Computed values

Calculations on a pair made of the sulfur vacancy and chlorine incorporated on the sulfur sublattice in cubic zinc(II) sulfide (q = +1) with r²SCAN (remark: such values missed their lab check, which had only other elements) yield an initial-state shift in Zn 2p core-electron binding energy (ΔCEBE) from its perfect-crystal value, for a single atom 1.2 Å from the defect center of 0.73 eV, an initial-state contribution to the Zn 2p XPS binding-energy shift from the pristine crystal, averaged over 2 atoms 2.7 Å from the defect centre of 0.56 eV, an initial-state contribution to the S 2p XPS binding-energy shift from the pristine crystal, averaged over 2 atoms 3.1 Å from the defect centre of 0.31 eV, an initial-state contribution to the Zn 2p XPS binding-energy shift from the pristine crystal, averaged over 2 atoms 3.2 Å from the defect centre of 0.55 eV, an initial-state contribution to the S 2p XPS binding-energy shift from the pristine crystal, averaged over 2 atoms 3.2 Å from the defect centre of 0.40 eV and an initial-state contribution to the S 2p XPS binding-energy shift from the pristine crystal, averaged over 2 atoms 4.2 Å from the defect centre of 0.30 eV.